Calculated properties

SOGGA gives the (11-20) face of rubidium hexafluororuthenate(V) [R-3m] (11.7 Å thick film) an E<sub>vac</sub> − E<sub>CBM</sub> of 6.40 eV.